| formula | symmetry | functional | heat of formation [eV/atom] |
|---|---|---|---|
| Na₂Y₂Hg₃ | P4mm | r2SCAN+rVV10 | -0.41 |